First-principles data

| compound | system | method | remark | result |
|---|---|---|---|---|
| Ge vacancy near the interface of HfO2/SiO2 on Si0.75Ge0.25(001) pseudomorphically strained to Si | IF 4, lower (001) Si0.75Ge0.25 face against SiO2, depth 3.1 Å in Si0.75Ge0.25, NN: 2 Ge, 2 Si | TASK | one site in one model; not converged with the cell's size; the same calculation in HSE06 missed its lab check | transition level above valence band of Si0.75Ge0.25 (0/-1) 0.27 eV; transition level above valence band of Si0.75Ge0.25 (-1/-2) 0.63 eV |
| O vacancy with added F near the interface of SiO2 on Si0.75Ge0.25(110) strained to Si | in the amorphous SiO2, 0.3 Å away from interface 1 | HISS | one site in one model; the same calculation in HSE06 missed its lab check | transition level above valence band of Si0.75Ge0.25 (+1/-1) 0.95 eV |
| missing silicon atom near the interface of pseudomorphic Si0.75Ge0.25 on Si(001) | 3.4 Å deep in Si0.75Ge0.25, measured from interface 1 | HISS | one site in one model; one charge is only metastable; the same calculation in HSE06 missed its lab check | transition level above valence band of Si0.75Ge0.25 (+2/+1) -0.17 eV |